DFT results

DFT (PBE) predicts that monoclinic AlIn₃PAs₃ (#6) has a Voigt–Reuss–Hill shear modulus of 29.86 GPa, a Young's modulus E in the Hill approximation of 75.98 GPa, an enthalpy of mixing ΔH_mix from the Pmm2 end members In₄PAs₃ and Al₄PAs₃ of 9.319 meV per atom, a Poisson's ratio (Voigt–Reuss–Hill average) of 0.272, an empirical-model Hv of 4.508 GPa and a polycrystalline longitudinal sound velocity of 4.458 km s⁻¹.

DFT (PBE) gives the epsilon-bismuth oxide(001) surface (5.6 Å thick layer) an ionization potential of 6.47 eV.

rev-vdW-DF2 gives monoclinic TaMoO₄ (tantalum molybdenum oxide) (#6) an average layer spacing d_avg of 4.913 angstrom.

DFT (LDA) gives a (110) slab of tetragonal Cr₂In intermetallic (#139) (6.4 Å thick layer) (remark: doubtful: it includes the strain energy of another functional's geometry) a surface formation energy of 1.91 J/m².

vdW-DF-C09 predicts that the Cu3Au-type Pt₃Cd(111) surface (4.6 Å thick layer) has an E_vac − EF of 5.09 eV.

revPBE predicts that cubic W₃SiC₄ (#215) has a mean density of states in a window of roughly ±0.4 eV centred on EF of 0.520 states/eV per atom and an enthalpy of mixing ΔH_mix from the F4̄3m end members SiC and WC of 155.0 meV per atom.

DFT (PBEsol) predicts that monoclinic MgSiO₃ (magnesium metasilicate) (#12) has an a-axis length of 10.69 angstrom, a cell parameter along the b axis of 2.801 angstrom, a lattice constant c of 6.327 angstrom, a mass density of 3.639 g/cc, a nearest-neighbor distance averaged over all atoms of 1.778 angstrom and an interaxial angle β in the conventional cell of 104.7 deg. In experiments on MgSiO3 (enstatite, Pbca), the density is 3.21 g/cm³ (specific gravity).

DFT (LDA) gives the (11-20) surface of TiTa3C3 (R3m) (6.1 Å film) a surface formation energy of 3.92 J/m².

DFT (PBE) gives the neutral point defect v_{As} (site 2 of 5) in trigonal Ga₂Al₄PAs₅ (#156) (periodic cell with 36 atoms) (remark: doubtful) a total spin moment per cell of 0.002 μB and a max. atomic spin moment ms of 0.000 μB.

DFT (PBEsol) gives the neutral point defect v_{Ge} (site 2 of 2) in monoclinic HfZrGe₂O₈ (#5) (periodic cell with 24 atoms) (remark: doubtful: it relaxed to a cell whose proportions differ from the given one's by over 8%) a total spin moment per cell of 4 μB and a max. atomic spin moment ms of 0.639 μB.

DFT (PBEsol) predicts that Ni6TlAlN2 (P4/mmm) has a formation energy from the elements of -0.15 eV/atom.

PET-MAD-S 1.6 (machine-learned potential) predicts that trigonal HfZrTiN₃ (hafnium zirconium titanium nitride) (#156) has a bulk modulus B of 223 GPa.